Computed values

At the optB88-vdW//rev-vdW-DF2 level, HCHO on Ir(111) at an initial Cp coverage of 1.9 nm⁻² (A = 1.61 nm²) (remark: the same calculation in rev-vdW-DF2 missed its lab check on clean surfaces; an adsorbed state may be short-lived; the layer has a lower arrangement that the search missed; the clean surface's cell may differ in width) shows a change in adsorption energy from the clean surface (positive if weaker) of 0.02 eV.
According to rev-vdW-DF2, CH2 on the cymene-covered Ru(0001) surface (0.6 cymene nm⁻²) (1.59 nm² cell, cymene: p-cymene) (remark: this method missed its lab check on clean surfaces; the clean surface's cell may differ in width) has a change in adsorption energy from the clean surface (positive if weaker) of 0.07 eV.
According to r2SCAN+rVV10//rev-vdW-DF2, CH2CH2OH adsorbed on Mo(110) precovered with 1.1 PhMe per nm² (A = 1.75 nm²) (remark: the same calculation in rev-vdW-DF2 missed its lab check on clean surfaces; the clean surface was searched harder than the layer; the clean surface's cell may differ in width) has a change in adsorption energy from the clean surface (positive if weaker) of 0.16 eV.